First-principles data

## single Hf adatom on a free-standing pristine 1T-PtS2 monolayer
RPBE on r2SCAN+rVV10 geometries results
remark: the same calculation in r2SCAN+rVV10 missed its lab check; at its deepest site the atom has taken the place of one Pt, which it pushed off
binding energy (at its deepest site, against the free atom, positive if bound): 7.38 eV

## copper [Fm-3m, #225], Ni_Cu-H_i pair, 108-site supercell, pair separation 3.99 Å, 1 common host neighbor, H coordinated by 6 Cu
RPBE on rescaled r2SCAN geometries results
remark: not checked against measurements
binding energy (positive if they attract): 0.012 eV

## cobalt metal [Fm-3m, #225], H-O interstitial pair, 108-atom host supercell
RPBE on rescaled r2SCAN geometries results
remark: not checked against measurements
binding energy (of the most stable configuration found, positive if they attract): 0.013 eV

## molybdenum [Im-3m, #229], C-H interstitial pair, 108-atom host supercell
RPBE on rescaled r2SCAN geometries results
remark: not checked against measurements; the interaction reaches far, so further shells and periodic images may matter
binding energy (of the most stable configuration found, positive if they attract): 0.098 eV

## iridium [Fm-3m, #225], pair formed by an off-center F_Ir substitutional defect and an interstitial C atom, supercell of 108 sites, d(C–F) = 4.77 Å, no host neighbors in common, CN(C–Ir) = 6, CN(F–Ir) = 3
DFT-r2SCAN results
remark: not checked against measurements; may include binding to the vacancy beside F; the interaction reaches far, so further shells and periodic images may matter
binding energy (positive if they attract): 0.130 eV

## isolated Mg atom on substrate-free 1T-SnS2 single layer with a cross-layer S vacancy pair on nearest-neighbour top and bottom sites
RPBE on r2SCAN+rVV10 geometries results
remark: the same calculation in r2SCAN+rVV10 missed its lab check; a lower state that displaces an atom of the sheet isn't counted
binding energy (at its deepest site, against the free atom, positive if bound): 1.76 eV
energy relative to an adatom on the pristine sheet (at its deepest site): -0.02 eV

## elemental ruthenium [P6_3/mmc, #194], Al_Ru-O_i pair, 96-atom host supercell
PBEsol on rescaled r2SCAN geometries results
remark: not checked against measurements
binding energy (of the most stable configuration found, positive if they attract): 1.206 eV

## isolated Si atom on free-standing graphene containing a 21.8° tilt GB composed of five- and seven-membered rings
RPBE-D3(0) on r2SCAN+rVV10 geometries results
remark: barely checked against measurements; a lower site may be missing
binding energy (at its deepest site, against the free atom, positive if bound): 1.38 eV
energy relative to an adatom on the pristine sheet (at its deepest site): -0.95 eV

## Al [Fm-3m], Ti-Ti pair (Ti on Al's site), 108-site supercell, 4.96 Å apart, on lattice sites 4.88 Å apart, sharing 2 host neighbours
RPBE on rescaled r2SCAN geometries results
remark: the same calculation in r2SCAN missed its lab check on indium's pairs in Cu and Ag
binding energy (positive if they attract): 0.020 eV

## one Cr atom on free-standing monolayer 1H-MoS2 with two S vacancies, one in each face and as close as they can be, at 6% biaxial tension
rev-vdW-DF2 on r2SCAN+rVV10 geometries results
remark: the same calculation in r2SCAN+rVV10 missed its lab check
binding energy (at its deepest site, against the free atom, positive if bound): 3.48 eV
energy relative to the free atom (at the transition state for passing through): -2.29 eV
energy relative to an adatom on the pristine sheet (at its deepest site): -1.42 eV
energy relative to an adatom on the pristine sheet (at the transition state for passing through): -0.22 eV

## one Sc atom on free-standing monolayer 1H-WSe2 with two neighbouring empty Se columns
r2SCAN+rVV10 results
remark: this method missed its lab check
binding energy (at its deepest site, against the free atom, positive if bound): 5.39 eV
energy relative to the free atom (at the transition state for passing through): -4.28 eV
energy relative to bulk Sc (at its deepest site): -1.19 eV
energy relative to bulk Sc (at the transition state for passing through): -0.08 eV
energy relative to an adatom on the pristine sheet (at its deepest site): -3.81 eV
energy relative to an adatom on the pristine sheet (at the transition state for passing through): -2.70 eV

## single Sn adatom on a free-standing pristine 1T-PtS2 monolayer
RPBE on r2SCAN+rVV10 geometries results
remark: the same calculation in r2SCAN+rVV10 missed its lab check; may not be converged; at its deepest site the atom has taken the place of one Pt, which it pushed off
binding energy (at its deepest site, against the free atom, positive if bound): 1.38 eV